Simulation summary

[r²SCAN+rVV10] ZrCoGe (Pnma): E_form = -0.70 eV per atom
[LDA] BaRhB (P4/nmm): N(E) within ~0.2 eV of EF = 0.598 states/eV per atom
[LDA] Ag7Cu2 (C2/m), neutral Ag vacancy (site 4 of 4), 27-atom cell: N(E) within ~0.4 eV of EF = 0.270 states/eV per atom
[HSE03] orthorhombic Ni5Si (#59), (010) slab, 10.9 Å film: computed VBM–CBM gap = 0.00 eV
[PBEsol] trigonal TiHf2Pb3O9 (#156), neutral Ti-on-Pb antisite (site 1 of 3), 30-atom cell, from the pure elements: formation energy E_f = -0.27 eV
[PBEsol] orthorhombic InAgSbS4 (#74): E_form = -0.34 eV per atom
[PBEsol] orthorhombic Ag2Cu4La2Sr (#38): E_form = -0.14 eV per atom
[PBEsol] cubic ZnCu7 (#225), Au dopant on a Zn site, 1 in 4: N(E) within ~0.4 eV of EF = 0.293 states/eV per atom